Simulation summary

HSE12 gives tetragonal GaPdRhBa2 (P4/nmm) (remark: doubtful) a density of states N(E) averaged over approximately EF ± 0.2 eV of 0.322 states/eV per atom.